Simulation summary

La4NiSb5 [P21/c] by r2SCAN+rVV10 → formation energy -1.24 eV atom⁻¹